{"compound": "Cs4AuTlSn3", "space_group": "Cc", "method": "DFT-PBE", "net spin moment [μ_B/atom]": 0.0}
{"compound": "CoMn₂O₄", "space_group": "I4₁/amd, #141", "method": "DFT-r2SCAN", "net spin moment [μ_B/atom]": 0.7, "lab value": "CoMn2O4 (spinel): saturation moment per atom = 0.014 μB (4 K)"}
{"compound": "LiMg₂InTe₄", "space_group": "I4̄2m, #121", "method": "r2SCAN+rVV10", "net spin moment [μ_B/atom]": 0.0}
{"compound": "Na₃BiOsVO₈", "space_group": "P1, #1", "method": "DFT-r2SCAN", "net spin moment [μ_B/atom]": 0.0}
{"compound": "K₂Al₂As₂O₇", "space_group": "R3̄m, #166", "method": "r2SCAN+rVV10", "net spin moment [μ_B/atom]": 0.0}
{"compound": "Lu₃InO₆", "space_group": "R3, #146", "method": "DFT-r2SCAN", "net spin moment [μ_B/atom]": 0.0}
{"compound": "double perovskite Cs₂NaInF₆", "method": "PBE0", "net spin moment [μ_B/atom]": 0.0}
{"compound": "Be₂BC", "space_group": "P3̄m1, #164", "method": "DFT-r2SCAN", "net spin moment [μ_B/atom]": 0.0}
{"compound": "Li₄Fe₅MoO₁₀", "space_group": "P1, #1", "method": "DFT-r2SCAN", "net spin moment [μ_B/atom]": 0.0}
{"compound": "Fe₂O₃", "space_group": "P3̄1c, #163", "method": "DFT-HSE06", "net spin moment [μ_B/atom]": 0.0, "lab value": "Fe2O3 (γ (spinel structure), Fd-3m): saturation moment per atom = 0.472 μB (1.3 to 4.2 K, ballistic magnetisation)"}
{"compound": "TlMoCl₃", "space_group": "P2₁/m, #11", "method": "r2SCAN+U+rVV10", "net spin moment [μ_B/atom]": 0.0}
{"compound": "Si₂O(SO₄)₃", "space_group": "P6₃22, #182", "method": "DFT-r2SCAN", "net spin moment [μ_B/atom]": 0.0}
{"compound": "BeGeN₂", "space_group": "Pna2₁, #33", "method": "DFT-PBE", "net spin moment [μ_B/atom]": 0.0}
{"compound": "KLa(CO₃)₂", "space_group": "R3̄, #148", "method": "r2SCAN+rVV10", "net spin moment [μ_B/atom]": 0.0}
{"compound": "PtPb", "space_group": "P6₃/mmc, #194", "method": "DFT-r2SCAN", "net spin moment [μ_B/atom]": 0.0}
{"compound": "Ca2Rh4GeSb", "space_group": "Pmn21", "method": "DFT-r2SCAN", "net spin moment [μ_B/atom]": 0.0}
{"compound": "SbAs₃Te₂S₄", "space_group": "P2₁, #4", "method": "r2SCAN+D4", "net spin moment [μ_B/atom]": 0.0}
{"compound": "YWC₂", "space_group": "Pnma, #62", "method": "DFT-r2SCAN", "net spin moment [μ_B/atom]": 0.0}
{"compound": "RbLuS₂", "space_group": "P6₃/mmc, #194", "method": "DFT-r2SCAN", "net spin moment [μ_B/atom]": 0.0}
{"compound": "CrTiN₂", "space_group": "I4₁/amd, #141", "method": "DFT-r2SCAN", "net spin moment [μ_B/atom]": 0.6}
{"compound": "K₂CuIO₆", "space_group": "R3, #146", "method": "DFT-r2SCAN", "net spin moment [μ_B/atom]": 0.0}
{"compound": "LiAgS", "space_group": "Fddd, #70", "method": "r2SCAN+rVV10", "net spin moment [μ_B/atom]": 0.0}
{"compound": "MnSnO₂", "space_group": "Cc, #9", "method": "r2SCAN+U", "net spin moment [μ_B/atom]": 0.0}
{"compound": "CsTlFe₂O₄", "space_group": "R3̄, #148", "method": "r2SCAN+U", "net spin moment [μ_B/atom]": 0.0}
{"compound": "Sr₃TaAs₃O", "space_group": "R3m, #160", "method": "DFT-PBE", "net spin moment [μ_B/atom]": 0.0}
{"compound": "Hg₂Pd₃VS₆", "space_group": "P3̄m1, #164", "method": "DFT-r2SCAN", "net spin moment [μ_B/atom]": 0.0}
{"compound": "Cr₂S₂IBr", "space_group": "Pmm2, #25", "method": "r2SCAN+rVV10", "net spin moment [μ_B/atom]": 1.0}
{"compound": "Fe2InSe2", "space_group": "C2/m", "method": "DFT-r2SCAN", "net spin moment [μ_B/atom]": 0.0}
{"compound": "Tl₂PbSnS₄", "space_group": "P2₁2₁2, #18", "method": "r2SCAN+rVV10", "net spin moment [μ_B/atom]": 0.0}
{"compound": "Si₂P₂S", "space_group": "Cmc2₁, #36", "method": "HSEsol", "net spin moment [μ_B/atom]": 0.0}
{"compound": "CsTaB2O6", "space_group": "C2/m", "method": "DFT-r2SCAN", "net spin moment [μ_B/atom]": 0.0}
{"compound": "CeIr5", "space_group": "F-43m", "method": "DFT-r2SCAN", "net spin moment [μ_B/atom]": 0.0}